DFT results

Compound	Space group	System	Theory	Theoretical maximum bandgap in the neighbourhood of the Fermi energy [eV]	Theoretical occupied-unoccupied gap [eV]	experimental value
Ga₂Al₅P₇	R3m	arsenic incorporated on the phosphorus sublattice (AsP) (site 5 of 7), 1/21 substitution	HSE06	2.211	2.211	-
YCu3Se3	R-3	Zn substituting for Cu, 1 in 12	HSE06	1.865	0.000	undoped YCu3Se3 (trigonal, P-3): band gap 0.88 eV (thermal gap from conductivity)
ordered Ga₀.₅Al₀.₅Sb	C222	neutral gallium antisite on the aluminum site (GaAl) (site 1 of 2), simulation box of 24 atoms	r2SCAN	0.751	0.751	-
Na₃NbS₂Se₂	Fmm2	-	PBE0-1/3	3.550	3.550	-